DFT results

Formula  Space group  System  Theory  Result  experimental value
monoclinic Bi2AuCuTe6  No. 8  uniaxial [001] strain of +0.8%  hybrid DFT (HSE06)  computed smallest direct gap 0.669 eV; energy relative to the unstrained cell 0.340 meV/atom; uniaxial stress, positive in tension 0.402 GPa  -
wurtzite ZnO  P63mc  -  hybrid DFT (HSE06)  computed smallest direct gap 2.473 eV; hole mass (harmonic mean over directions) 0.721 m_e  band gap 3.2 eV (bulk), hole mass 0.59 m_e (wurtzite, single value)
trigonal K6OSe2  No. 164  sheared by +1.5% between the [1-100] and [0001] axes  hybrid DFT (HSE06)  computed smallest direct gap 2.692 eV; median energy of the optical transitions 6.648 eV; energy relative to the unstrained cell 0.269 meV/atom; shear stress 0.190 GPa  -
hexagonal AgCuY2O4  No. 187  -  evGW0@r²SCAN  computed smallest direct gap 3.721 eV  -
cinnabar (HgS)  P3221  -  QSGW  computed smallest direct gap 3.103 eV  band gap 2.1 eV (red HgS)
monoclinic Ca5S4Se  No. 12  sheared by +0.75% between the [001] and [010] axes  hybrid DFT (HSE06)  computed smallest direct gap 3.747 eV; energy relative to the unstrained cell 0.195 meV/atom; shear stress 0.346 GPa  -
cubic Be3MgSe4  No. 215  (001) biaxial strain, ε = +1.5%  rSCAN  computed smallest direct gap 3.063 eV  -
trigonal Zn4CdMgSe6  No. 156  uniaxial [1-100] strain of -0.75%  DFT-PBEsol  computed smallest direct gap 0.869 eV  -
Cd2ZnSSe2  Cmc21  -1.2% uniaxial strain along [100]  r²SCAN50  computed smallest direct gap 4.465 eV  -
hexagonal Ta7YO19  No. 188  (0001)-plane biaxial strain: +1.5%, cell clamped out of plane  hybrid DFT (HSE06)  computed smallest direct gap 4.746 eV  -
hexagonal ScCsS2  No. 194  -  DD-PBE0  computed smallest direct gap 3.840 eV  -
cubic VRbN2  No. 227  lattice fixed to that of CsVN2  hybrid DFT (HSE06)  computed smallest direct gap 1.248 eV  -